Computed values

DFT-r2SCAN predicts that Ta2AuNiCu2In2 (P-4m2) has a bulk modulus of 168 GPa.
DFT-PBEsol predicts that Ta4V5 (I4/mmm) (using the Ta4Nb5 cell parameters) has a bulk modulus of 105 GPa.